Simulation summary

DFT (PBEsol) gives SrMgHfPt2 [I-4m2] a bulk modulus of 93 GPa.
SevenNet-0 (machine-learned potential) predicts that SrCaCu4O6 [Pmm2] has a bulk modulus of 75 GPa.
PET-MAD-S 1.6+D3(BJ) (machine-learned potential) gives CsNa5Bi2 [P3m1] a bulk modulus of 14 GPa.
PET-OMat-S+D3(BJ) (machine-learned potential) gives Ba6Au3As2P [Immm] a bulk modulus of 39 GPa.